Computed values

r²SCAN predicts that Ga2AlP3 [Cm] (pressurized to 4 GPa) has a hole mass (harmonic mean over directions) of 0.344 m_e.
HSE gives Zn3SeTe2 [C222] (remark: doubtful) a hole mass (harmonic mean over directions) of 0.341 m_e.
r²SCAN predicts that Mg4SiGe3P2As6 [P1] (+1.5% uniaxial strain parallel to [001]) has a hole mass (harmonic mean over directions) of 0.246 m_e, an energy relative to the unstrained cell of 1.199 meV/atom and a uniaxial stress, positive in tension of 1.097 GPa.
LDA gives RbMg3CdP3 [Pmm2] (remark: doubtful) a hole mass (harmonic mean over directions) of 0.862 m_e.
r2SCAN+D3(BJ) gives C6H4Br2O2Se [Pc] (at 1.5 GPa) (remark: doubtful) a hole mass (harmonic mean over directions) of 3.773 m_e.
GGA-PBEsol predicts that Cs2InBiBr6 [Fm-3m] ((001) biaxial strain, ε = +1%) has a hole mass (harmonic mean over directions) of 0.048 m_e, an energy relative to the unstrained cell of 1.020 meV/atom and a mean in-plane stress, positive in tension of 0.440 GPa.
rVV10 predicts that C16H4Br4N4 [P-1] ((100) biaxial strain, ε = +2.4%) (remark: doubtful) has a hole mass (harmonic mean over directions) of 1.324 m_e.
optB86b-vdW predicts that C12H6Te6 [C2/c] has a hole mass (harmonic mean over directions) of 0.913 m_e.
SOGGA11 predicts that Hg2Pb2SSe3 [P3m1] has a hole mass (harmonic mean over directions) of 1.277 m_e.
vdW-DF2 gives barium stannate [R-3] (pressurized to 10 GPa) a hole mass (harmonic mean over directions) of 2.125 m_e.
rVV10 predicts that C6H4N2Se [P2_1/c] (pressurized to 3 GPa) (remark: doubtful) has a hole mass (harmonic mean over directions) of 3.510 m_e.
GGA-PBEsol predicts that MgSbSe2I [C2/m] has a hole mass (harmonic mean over directions) of 0.946 m_e.